HSE06-D3//r2SCAN+rVV10 predicts that atomic N adsorbed on amorphous Si3N4 with 4.3 NH2 and 4.3 NH per nm² (coverage 0.86 per nm²) (remark: not checked against measurements; one small patch, and a learned potential made the glass; the surface is metastable, as it has a lower form; a bond of the surface opens) has an energy of adsorption, negative when adsorption is favorable of -3.12 eV and an energy of adsorption from half an isolated N$_{2}$ molecule of 1.79 eV.
RPBE gives a perfect crystal of bcc Mo (pulled normal to (114) at 0 K with the lateral lattice held and no shear, in its smallest cell, which allows no slip, tension positive) a σ$_{nn}$(ε = 18%) of 36.5 GPa, a σ$_{nn}$(ε = 21%) of 37.1 GPa, a σ$_{nn}$(ε = 24%) of 37.2 GPa, a σ$_{nn}$(ε = 24.75%) of 37.2 GPa, a σ$_{nn}$(ε = 25.5%) of 37.2 GPa and a σ$_{nn}$(ε = 27%) of 37.2 GPa.
r2SCAN-D4/SMD//B3LYP-D4 gives HCl-mediated Si–O bond scission in the SiO$_{2}$ model cluster Si(OSiH$_{3}$)F$_{2}$-OSiH$_{3}$ in water (3 further explicit waters, etchant at 1 mol/L, its parts already together, a second alternative to the lowest path found, associative path) (remark: this method missed its lab check) a Gibbs free energy of activation ΔG‡ at 25 °C for the greatest climb from the reactants or any previously reached minimum of 106.5 kJ mol⁻¹.
a collision-limit estimate on r2SCAN-D4//PBE0-D3(BJ) with Lindemann falloff predicts that the gas-phase reaction CH2NH → CH2N + H (remark: not checked against measurements) has a common logarithm of an upper bound to k in s⁻¹ at 300 °C, N$_{2}$ bath gas at 100 Pa of -18.8.
HSE06 on r2SCAN geometries predicts that a Ga atom (neighbours O at 1.86, 1.92, 1.92 and 1.94 Å; nearest metal Ga at 2.83 Å; 2.12 Å from the defect) at an O vacancy (charge +1; the missing O was bonded to 3 Ga and 1 Zn; nearest metals Ga at 1.7 Å, Ga at 2.1 Å, Ga at 2.1 Å, Zn at 2.7 Å and Ga at 3.5 Å) in amorphous Ga-Zn-O with Ga:Zn = 5:1 (remark: not checked against measurements; a learned potential made the glass; this method's Ga and In couplings were 30 to 70% too small in two measured radicals; the isotropic part lacks core polarization; this form is never the stable one in HSE06) has an isotropic hyperfine parameter for ⁶⁹Ga of 210 MHz, a ⁶⁹Ga hyperfine tensor principal component with the smallest absolute value of 180 MHz, a gallium-69 principal hyperfine parameter A of intermediate magnitude of 184 MHz and a ⁶⁹Ga hyperfine tensor eigenvalue of greatest magnitude of 268 MHz.
ωB97X-D3(BJ) gives gaseous Ru(NMe2)⁻ (triplet, anion of: (dimethylamido)ruthenium) a zero point energy (ZPE) of 2.172 eV.
r2SCAN+rVV10 predicts that a same-plane sulfur divacancy in freestanding single-layer GeS with the puckered structure (remark: the same atoms are lower as another defect; not checked against measurements) has a binding energy (energy cost of separating the pair) for neutral pair from neutral constituents of 0.16 eV.
r2SCAN+rVV10 predicts that a single Co atom on unsupported pristine trigonal-prismatic (1H) monolayer WSe$_{2}$ at 2% equibiaxial tensile strain (at its deepest site) has a distance of the atom from the monolayer mid-plane of 0.65 angstrom, a Bader charge of Co of 0.09 e, a Hirshfeld spin moment of Co of 0.91 μ_B, a M$_{tot}$ of 1 μ_B, a closest Co–W distance of 2.32 angstrom and a closest Co–Se distance of 2.33 angstrom.
binary-encounter-Bethe (BEB) theory on Hartree-Fock orbitals with an ωB97M-V threshold gives gaseous HfF4(py) (name: tetrafluoro(pyridine)hafnium) (remark: not checked against measurements; Hartree-Fock's electronic state may differ from DFT's) an electron-impact ionisation rate coefficient for Maxwellian electrons at kT = 2 eV of 1.4e-16 m³/s, an electron-impact ionisation rate coefficient for Maxwellian electrons at kT = 3 eV of 1.5e-15 m³/s, an electron-impact ionisation rate coefficient for Maxwellian electrons at kT = 5 eV of 1.3e-14 m³/s and an electron-impact ionisation rate coefficient for Maxwellian electrons at kT = 10 eV of 8.4e-14 m³/s.
DFT-r2SCAN gives an extra Ru atom in amorphous SiO2 with one OH group to six Si (charge +1, Fermi level at mid-gap, mean over cells' lowest sites) (remark: not checked against measurements; the glass is a bond-switching model) a solution energy relative to bulk Ru of 4.05 eV and an insertion energy relative to an isolated Ru atom of -2.22 eV.
DFT-r2SCAN gives the point defect $\mathrm{Al_{Si}}$ in quartz (silicon(IV) oxide) (P3$_{2}$21, #154) (charge -1, atom: O with 1 Si at 1.58 Å and 1 Al at 1.73 Å, 1.7 Å from the defect) a net Bader charge on O in the ground state of -1.61 e and an O Bader charge variation ΔQ with respect to the perfect lattice of 0.01 e.
DFT (LDA) predicts that AlN:Zn (layered hexagonal, planarity enforced, Zn = 6.25% of cations, compensating V_N = 2.08% of N sites) (stress-free, one quasi-random Al45Zn3N47 cell) (remark: not checked against measurements) has an E − E$_{wz}$ of 155.4 meV per formula unit.
r2SCAN on r2SCAN+rVV10 geometries gives a Mo atom (in Cl2MoO2; bonded to 2 O and 2 Cl, and to Cl of the surface) of reacted MoO2Cl2 (turned into Cl3MoO2 (with Cl from the slab, on Si)) on dimerized Si(100) (2×1) with a monolayer of Cl, one on each dimer atom (coverage 0.85 per nm²) (remark: other products may be lower; less sure, as electrons probably drifted into a level that the hole pulls down) a final-state Bader charge of Mo, including the core-hole charge of 2.02 e and a Bader electrons gained by the adsorbate upon core-hole creation (overestimates the charge transfer) of 0.93.
DFT-r2SCAN gives off-center N on the Si site in orthorhombic zirconium monosilicide (ZrSi) (Cmcm, #63) (remark: not checked against measurements) a defect formation energy relative to the lowest-energy N site at the Zr-rich limit where a native defect becomes spontaneous of 0.00 eV, a defect formation energy relative to the lowest-energy N site at the Si-rich limit where a native defect becomes spontaneous of 1.60 eV and a ΔE$_{f}$ relative to the most stable N site (midpoint chemical potentials) of 0.00 eV.
r2SCAN with semicore states gives an In atom (bonded to 6 O at 2.09 to 2.36 Å) in a-InGaZnO (In:Ga:Zn = 2:3:1) (defect-free, quenched sample 2) (remark: such values missed their lab check, which had only other elements; a learned potential made the glass) a ¹¹⁵In NMR quadrupolar coupling parameter C_Q of 148 MHz.
PBE0-D3(BJ) predicts that gaseous GeHMe3 has a central-atom-to-ligand Ge-H distance of 1.539 angstrom, a central-atom-to-ligand Ge-C distance of 1.950 angstrom, a central Ge atomic charge from intrinsic atomic orbitals of 0.86 e and a q(Ge) of the central atom from Bader analysis of 1.55 e.
DFT-r2SCAN gives HfO$_{2}$ (polar orthorhombic, Pca2_1) with Al on 6.25% of cation sites and O-site vacancies of which 1.56% of O sites are compensating and 1.56% uncompensated (stress-free, one quasi-random Hf30Al2O62 cell) (remark: not checked against measurements) a lattice parameter a of 5.232 angstrom, a b-axis lattice constant of 5.004 angstrom and a lattice constant c of 5.035 angstrom.
r2SCAN+rVV10 gives the reaction O-[C3H7Cl2Si]* + MoO2Cl2 → O-MoOCl2(O[C3H7Cl2Si])* at a full inhibitor layer of trichloro(propyl)silane (bound by Si(nPr)Cl3 + H* → SiC3H7Cl2* + HCl; 2.7 per nm²), less one molecule per cell, on amorphous Al2O3 with 7.2 OH per nm² (1.11 nm² cell) (remark: not checked against measurements; from a constrained structure, not a true saddle; one patch of a glass that a learned potential made; the slab has a lower form) a transition-state energy referenced to the reactants at infinite separation of -0.12 eV and a surface reaction barrier starting from the adsorbed state of 1.01 eV.
ωB97X-D3(BJ) gives the gas-phase transition state en route from MoOCl$_{4}$ and HCl to the addition product Mo(OH)Cl$_{5}$ (singlet path) a length of the breaking H–Cl bond of 1.59 angstrom, a H-Cl Mayer bond order (breaking bond) of 0.46, a distance between the Mo and Cl atoms of the bond being made of 2.61 angstrom, a BO_Mayer(Mo–Cl) of the forming bond of 0.68, a distance between the H and O atoms of the bond being made of 1.18 angstrom and a BO_Mayer(H–O) of the forming bond of 0.47.
r2SCAN-D4//ωB97X-D3(BJ) predicts that the gas-phase reaction Si(OCH3)3(CH2CH2CH3) + Si(OH)(OSiH3)3 → Si(OCH3)2(CH2CH2CH3)(OSi(OSiH3)3) + CH3OH (second reactant: a molecular model of a lone silanol; surface modeled: silica) (remark: not checked against measurements) has a H(products) − H(reactants) at 298 K of -36.2 kJ mol⁻¹.
r2SCAN+rVV10 gives interstitial Ru in In4AsP3 (P-43m) (an ordered alloy) a Ru–P nearest-neighbour bond length for charge +2 of 2.73 angstrom, a Ru–P nearest-neighbour bond length for charge +1 of 2.34 angstrom and a Ru–P nearest-neighbour bond length for charge 0 of 2.40 angstrom.
LAK predicts that orthorhombic ScRhSi$_{2}$ (Pnma, #62) (r2SCAN structure, axes b < a < c) has a G/A (ballistic) across (111) of 0.243 ×10¹⁵ S/m².
harmonic transition-state theory on optB88-vdW//rev-vdW-DF2 gives the Langmuir–Hinshelwood reaction between Al(N(CH$_{3}$)$_{2}$)2* and TiCl$_{4}$* giving Al(N(CH$_{3}$)$_{2}$)2Cl* and TiCl$_{3}$* on an Al-terminated γ-TiAl(110) slab (remark: the same calculation in rev-vdW-DF2 missed its lab check on barriers; the program warned about an electronic state; close to its periodic image, so may depend on the cell's size; a lower minimum lies just before the saddle) a lg(k$_{f}$/s⁻¹) at 200 °C, site-normalised, unit coverages of 8.6, a lg(k$_{f}$/s⁻¹) at 300 °C, site-normalised, unit coverages of 9.4 and a lg(k$_{f}$/s⁻¹) at 400 °C, site-normalised, unit coverages of 10.0.
LAK on r2SCAN geometries gives a Ga atom (neighbours O at 1.83, 1.86, 1.89 and 1.98 Å; H at 2.11 Å; nearest metal Ga at 3.08 Å; 2.11 Å from the defect) at interstitial H (charge 0; as H on metal; nearest metals Ga at 2.1 Å, Ga at 2.5 Å, In at 2.5 Å, Ga at 2.6 Å and Ga at 3.1 Å) in amorphous In-Ga-O with In:Ga = 1:2 (remark: a learned potential made the glass; the isotropic part lacks core polarization; this form is never the stable one in HSE06) an isotropic hyperfine parameter for ⁶⁹Ga of -129 MHz, a ⁶⁹Ga hyperfine tensor principal component with the smallest absolute value of -120 MHz, a gallium-69 principal hyperfine parameter A of intermediate magnitude of -132 MHz and a ⁶⁹Ga hyperfine tensor eigenvalue of greatest magnitude of -134 MHz.
HSE06 on r2SCAN geometries gives an O atom (bonded to 4 In; 2.67 Å from the defect) at an O vacancy (charge 0; the missing O was bonded to 3 In; nearest metals In at 1.8 Å, In at 2.0 Å, In at 2.0 Å, Ga at 3.2 Å and In at 3.6 Å) in amorphous In-Ga-O with In:Ga = 1:1 (remark: such values missed their lab check; a learned potential made the glass) a ¹⁷O QCC (C_Q) of 2.25 MHz.
DFT-PBEsol gives polar orthorhombic (Pca21) Hf0.5Zr0.5O2 with Ti on 12.5% of the cation sites (stress-free, one quasi-random Hf14Zr14Ti4O64 cell, uniform polarization reversal with the polar and spacer layers swapping roles) (remark: not checked against measurements) an energy of the polarization-reversed state with respect to the starting state, for a fixed dopant arrangement of -0.1 meV per formula unit and a half the switched polarization along c of 53.5 μC/cm².
ωB97M(2)//PBE0-D3(BJ) gives the gas-phase reaction Fe(nacnac)3 → Fe(nacnac)2 + nacnac (nacnac: N,N'-dimethyl-2,4-pentanediiminato) (remark: not checked against measurements; the functionals disagree widely; far from the other functionals; a ground state's spin is unsure) a bond dissociation enthalpy (BDE) at 298 K of 244.8 kJ mol⁻¹.
vdW-DF2 gives BuPO3H2 adsorbed on bare RuO2(110) (coverage 0.85 per nm², intact) (remark: at best metastable, as a reacted form is lower in r2SCAN+rVV10) a shortest adsorbate–surface O–Ru distance of 2.15 angstrom.
ωB97X-D3(BJ) gives gaseous MnCl(CO)5⁻ (doublet, anion of: pentacarbonylchloromanganese) a widest C–Mn–Cl angle of 180 degrees.
rev-vdW-DF2 gives HNMe2 adsorbed on bare θ-TaN(0001), ending in Ta (coverage 1.12 per nm², intact) (remark: the surface is metastable, as it has a lower form) a shortest adsorbate–surface N–Ta distance of 2.34 angstrom.
rev-vdW-DF2 predicts that the reaction Si(CH3)2(OC(CF3)(CHC(CF3)(O)))* → hfac* + Si(CH3)2* on Ru(0001) (hfac: hexafluoroacetylacetonate) (remark: this method missed its lab check) has a forward barrier E$_{a}$,fwd, referenced to the adsorbed reactant of 0.43 eV.
rev-vdW-DF2 predicts that the reaction cyclo[C(CHCH3)CHCHCHCH]* → cyclo[C(CHCH2)CHCHCHCH]* + H* on Ir(111) (remark: this method missed its lab check) has a forward barrier E$_{a}$,fwd, referenced to the adsorbed reactant of 0.69 eV and a transition-state energy relative to the gas-phase reactant of -2.99 eV.